[scalar-relativistic r2SCAN] Ga–Tc pair (neutral atoms, isolated), lowest electronic state located, positive if the negative end points away from Tc: dipole moment (1.3 Å apart) = 2.29 D, dipole moment (1.4 Å apart) = 2.37 D, dipole moment (1.5 Å apart) = 0.07 D, dipole moment (1.6 Å apart) = 0.21 D, dipole moment (1.8 Å apart) = 0.40 D, dipole moment (2 Å apart) = 0.52 D
[scalar-relativistic r2SCAN] V–La pair (neutral atoms, isolated), lowest electronic state located, positive if the negative end points away from La: dipole moment (0.3 Å apart) = 1.36 D, dipole moment (0.35 Å apart) = 1.74 D, dipole moment (0.4 Å apart) = -1.87 D, dipole moment (0.45 Å apart) = 0.83 D, dipole moment (0.5 Å apart) = 0.21 D, dipole moment (0.6 Å apart) = -0.08 D
[PBE0-D3(BJ)] gaseous Hf(OtBu)4: dipole moment = 0.40 D, HOMO energy = -7.34 eV, theoretical HOMO-LUMO gap = 6.98 eV, zero-point energy = 1314.9 kJ/mol, standard entropy at 298 K = 841 J/(mol K), harmonic wavenumber of the strongest infrared band = 1232 cm-1
[rev-vdW-DF2] gaseous Mo(C12H21N2)2(NtBu)O (C12H21N2 has SMILES Cc1c(C(C)(C)C)n[n-]c1C(C)(C)C), from the crystal with space group P-1, 4 formula units per primitive cell: dipole moment = 2.63 D, mean Mo-O bond length = 1.714 Å, mean Mo-N bond length = 2.076 Å
[scalar-relativistic r2SCAN] an isolated pair of neutral Se and Cs atoms, lowest electronic state found, positive if the Cs end is positive: dipole moment (1.3 Å apart) = 0.77 D, dipole moment (1.4 Å apart) = 1.21 D, dipole moment (1.5 Å apart) = 1.72 D, dipole moment (1.6 Å apart) = 2.29 D, dipole moment (1.8 Å apart) = 1.55 D, dipole moment (2 Å apart) = 3.58 D
[scalar-relativistic r2SCAN] Tc–Hg pair (neutral atoms, isolated), lowest electronic state located, positive if the negative end points away from Hg: dipole moment (0.4 Å apart) = -3.93 D, dipole moment (0.45 Å apart) = -1.56 D, dipole moment (0.5 Å apart) = -3.79 D, dipole moment (0.6 Å apart) = -6.21 D, dipole moment (0.7 Å apart) = -4.82 D, dipole moment (0.8 Å apart) = -0.49 D
[PBE0-D3(BJ)] gaseous MoOI4: dipole moment = 1.36 D, HOMO energy = -7.08 eV, theoretical HOMO-LUMO gap = 1.82 eV, zero-point energy = 15.4 kJ/mol, standard entropy at 298 K = 465 J/(mol K), harmonic wavenumber of the strongest infrared band = 1085 cm-1
[ωB97X-D3(BJ)] gaseous W(OSiH2OSiH2OSiH2Cl)Cl4: dipole moment = 4.12 D